DFT results

[r2SCAN] CaZnIn2 (Cmcm): mean atoms-in-molecules (AIM) basin volume for Ca = 15.3 Å^3, mean atoms-in-molecules (AIM) basin volume for Zn = 21.0 Å^3, mean atoms-in-molecules (AIM) basin volume for In = 29.1 Å^3
[r2SCAN] K3 Np1 Rh3 S8 (R-3m): VB1–VB2 splitting in the spin channel of the VBM = 0.31 eV
[r2SCAN+rVV10] Bi1 Gd1 I2 O2 (P4mm): electric field gradient Vzz at Gd = 14.5 ×10²¹ V/m², asymmetry parameter η of the Gd EFG tensor = 0.00, Gd quadrupolar coupling constant CQ (absolute value) = 446 MHz, highest Gd NQR frequency = 223 MHz, electric field gradient Vzz at Bi = -8.43 ×10²¹ V/m², asymmetry parameter η of the Bi EFG tensor = 0.00
[r2SCAN] ZnIn6Bi (C2/m): unscreened free-electron (Drude) plasma energy = 7.46 eV, smallest eigenvalue of the unscreened plasma frequency tensor = 6.99 eV, energy of the lowest plasmon mode = 11.10 eV, −ε1/ε2 at 633 nm = 1.4, absorptance averaged over the solar spectrum in the opaque limit = 15 %, fraction of daylight transmitted by a 10-nm-thick film = 12 %
[r2SCAN] In6 La1 Mg6 (Immm): B0 = 47 GPa
[HSE06] Cl6 Cr1 In2 Sn1 (P-1): calculated lowest direct bandgap = 2.55 eV, calculated band gap with SOC = 2.48 eV
[r2SCAN] Ag5 Pt5 Sr2 (Pmmm): 5d-projected electron count per Pt site in the occupied bands = 9.2, platinum 5d band centre (filled states only, Fermi level at zero) = -2.66 eV, 4d-projected electron count per Ag site in the occupied bands = 9.8, silver 4d band centre (filled states only, Fermi level at zero) = -4.85 eV
[r2SCAN] Au1 Ir2 La5 (I4/mcm): mean Bader effective charge QB of La = 1.17 e, mean Bader effective charge QB of Ir = -1.98 e, mean Bader effective charge QB of Au = -1.90 e
[r2SCAN] Ag2 Ca2 Y1 (P4/mbm): fraction of daylight transmitted by a 10-nm-thick film = 37 %, bandwidth of hyperbolic dispersion = 0.00 eV, absorptive part ε2 of the interband dielectric function averaged from 800 to 2500 nm = 41
[r2SCAN] Al1 La2 Ni2 (C2/c): partial DOS of La 5d states at EF per eV and La atom = 0.76, partial DOS of La 4f states at EF per eV and La atom = 0.088, partial DOS of Ni 3d states at EF per eV and Ni atom = 0.44, partial DOS of Al 3p states at EF per eV and Al atom = 0.53
[r2SCAN+rVV10] C15H15N3O3S (P-1): mh* (11° from b) = 4.7 m₀, hole effective mass at 13 degrees from the direction perpendicular to the ab plane = 20 m₀
[r2SCAN+U] Al1 Fe1 La2 O6 (R-3): NN Al–O separation = 1.91 angstrom, NN Fe–O separation = 2.01 angstrom, NN La–O separation = 2.44 angstrom
[r2SCAN] Ag4 Al1 Ba1 In2 (R-3m): stiffness coefficient c11 = 97.6 GPa, stiffness coefficient c12 = 59.1 GPa, stiffness coefficient c13 = 25.7 GPa, stiffness coefficient c33 = 82.2 GPa, stiffness coefficient c44 = 10.3 GPa, stiffness coefficient c14 = -8.1 GPa
[r2SCAN+rVV10] Gd1 I6 K2 Tl1 (C2): hydrostatic pressure coefficient of the energy gap = -70.8 meV/GPa, calculated band-gap deformation potential dE_g/d ln V = 0.62 eV, calculated derivative of the smallest direct gap with respect to ln V = 0.78 eV, logarithmic volume derivative of the magnetic moment = 0.00, bulk modulus −V(∂P/∂V) = 8.7 GPa
[HSE06] As1 Au2 In1 Se4 (P1): calculated lowest direct bandgap = 1.52 eV, calculated band gap with SOC = 1.24 eV, calculated SOC-corrected minimum direct gap = 1.48 eV
[r2SCAN shifted to the HSE06 gap+SOC] Ba2 Bi2 Se5 (P-3m1): calculated optical absorption onset relative to Eg = 0.04 eV, direct absorption onset at α = 10 μm⁻¹ = 1.65 eV, 589 nm absorption coefficient due to k-conserving transitions = 20 per μm, ideal PCE at 0.5 μm absorber thickness (direct transitions only) = 15.0 %
[r2SCAN] Al12 La1 Pd6 (R-3m): plasma frequency ωp = 2.83 eV, root mean square (RMS) electron velocity on the Fermi surface = 4.01 ×10⁵ m/s, figure of merit ρ0λ = 27.5 ×10⁻¹⁶ Ω m², minimum plasma frequency = 2.80 eV, largest principal value of ωp = 2.88 eV, ρλ product along the best axis = 27.2 ×10⁻¹⁶ Ω m²
[r2SCAN] Cs3 F8 Ta1 (P6_3mc): formation energy = -3.38 eV/atom
[r2SCAN] B3 Na2 O8 Sb1 (P2_1/c): NN B–O separation = 1.37 angstrom, NN Sb–O separation = 1.95 angstrom, NN Na–O separation = 2.36 angstrom
[r2SCAN+rVV10] C30H46 (P-1): stiffness coefficient c44 = 8.9 GPa, stiffness coefficient c55 = 7.4 GPa, stiffness coefficient c66 = 3.5 GPa, stiffness coefficient c14 = -2.0 GPa, stiffness coefficient c15 = -0.7 GPa, stiffness coefficient c16 = 0.3 GPa
[r2SCAN+rVV10 shifted to the HSE06 gap] Cl4 Li1 Pt1 (C2/c): long-wavelength refractive index = 2.17, electronic dielectric constant = 4.73, refractive index at a wavelength of 589 nm = 3.32, long-wavelength birefringence = 0.282, optical birefringence at 589 nm = 2.545, direct absorption onset at α = 1 μm⁻¹ = 2.07 eV
[r2SCAN+rVV10] Cl2 O1 Sc2 (C2/m): hydrostatic pressure coefficient of the energy gap = -16.3 meV/GPa, calculated band-gap deformation potential dE_g/d ln V = 0.52 eV, calculated derivative of the smallest direct gap with respect to ln V = 0.64 eV, logarithmic volume derivative of the magnetic moment = 0.05, bulk modulus −V(∂P/∂V) = 32.1 GPa
[r2SCAN] O6 Rh2 Te1 (P4_2/mnm): 4d-projected electron count per Rh site in the occupied bands = 7.2, band center ε_4d − E_VBM of occupied Rh states = -2.87 eV, 5s-projected electron count per Te site in the occupied bands = 0.8, band center ε_5s − E_VBM of occupied Te states = -11.53 eV, 5p-projected electron count per Te site in the occupied bands = 1.3, band center ε_5p − E_VBM of occupied Te states = -7.68 eV
[r2SCAN+rVV10] Ag1 Ba1 S2 (P4/mmm): formation energy = -1.25 eV/atom
[r2SCAN shifted to the HSE06 gap] K4 Pb9 (P2_1/m): calculated optical absorption onset relative to Eg = 0.15 eV, direct absorption onset at α = 10 μm⁻¹ = 1.06 eV, 589 nm absorption coefficient due to k-conserving transitions = 57 per μm, ideal PCE at 0.5 μm absorber thickness (direct transitions only) = 13.2 %
[r2SCAN+U] Cr1 K2 Na1 O4 (I-4): magnetic moment per atom = 0.00 μB/atom
[r2SCAN+rVV10] Au1 Ba1 Ir1 Sb2 (P4/nmm): partial DOS of Ba 5d states at EF per eV and Ba atom = 0.28, partial DOS of Ir 5d states at EF per eV and Ir atom = 0.42, partial DOS of Au 5d states at EF per eV and Au atom = 0.091, partial DOS of Sb 5s states at EF per eV and Sb atom = 0.035, partial DOS of Sb 5p states at EF per eV and Sb atom = 0.38
[r2SCAN] Ni2 Ti4 Zn5 (P2/m): mean Bader effective charge QB of Ti = 1.17 e, mean Bader effective charge QB of Ni = -1.02 e, mean Bader effective charge QB of Zn = -0.53 e
[r2SCAN] Al1 Au3 Pd6 (P2_1/m): plasma frequency ωp = 4.41 eV, root mean square (RMS) electron velocity on the Fermi surface = 4.75 ×10⁵ m/s, figure of merit ρ0λ = 14.3 ×10⁻¹⁶ Ω m², minimum plasma frequency = 4.11 eV, largest principal value of ωp = 4.77 eV, ρλ product along the best axis = 12.8 ×10⁻¹⁶ Ω m²
[r2SCAN] Au1 Sb2 Ti6 (P-62m): bandwidth of hyperbolic dispersion = 0.00 eV, absorptive part ε2 of the interband dielectric function averaged from 800 to 2500 nm = 38
[r2SCAN] B2 Ca1 Ga2 O7 (R32): hydrostatic pressure coefficient of the energy gap = 37.4 meV/GPa, calculated band-gap deformation potential dE_g/d ln V = -3.86 eV, calculated derivative of the smallest direct gap with respect to ln V = -3.96 eV, bulk modulus −V(∂P/∂V) = 103 GPa
[r2SCAN] Pd1 Rh1 Sb1 (P4/nmm): electric field gradient Vzz at Sb = -12.5 ×10²¹ V/m², asymmetry parameter η of the Sb EFG tensor = 0.00, Sb quadrupolar coupling constant CQ (absolute value) = 164 MHz, highest Sb NQR frequency = 49.3 MHz